DFT results

r²SCAN+rVV10 shifted to the HSE06 gap predicts that Rb3CeBi3S8 (space group R-3m) has a zero-frequency electronic refractive index of 2.47, a high-frequency dielectric constant of 6.11, a n at 589 nm of 2.67, a Δn(λ → ∞) of 0.258, a Δn(589 nm) of 0.367 and an E_onset (direct absorption, α = 1/μm) of 2.48 eV.
r²SCAN+rVV10 gives C11H16Cl3N3OV (space group P2_1) an electron effective mass along a direction 11° from [100] of 30 m_0 and an electron effective mass along the b axis of 50 m_0.
r²SCAN+U+rVV10 gives MnPO3F·2H2O (space group P-1) a m_h* at 6° from [01−1] of 4.5 m_0 and a hole effective mass at 6° from the a axis of 24 m_0.
r²SCAN predicts that Sr2Pd4Ge3Bi (space group P-4m2) has a rigidity modulus of 22.8 GPa, a Young's modulus of elasticity of 63.0 GPa, a lateral contraction ratio ν of 0.38, a D_calc of 8.06 g/cm^3, a bulk modulus (K) of 86.7 GPa and a universal elastic anisotropy index of 0.61.
r²SCAN gives VNiPd14 (space group P4/mmm) a magnetic moment on the vanadium atom of -1.60 Bohr magnetons and a magnetic moment on the nickel atom of 1.09 Bohr magnetons.
r²SCAN gives NaCeSiS4 (space group P2_1/m) a volume per atom of 23.6 Å³/atom.
r²SCAN gives Au8Zn3Al2 (space group Cmmm) a ρλ along the worst axis of 13.1 ×10⁻¹⁶ Ω m².
r²SCAN predicts that Li2YZrF8 (space group I-4) has a formation energy from the elements of -3.79 eV/atom.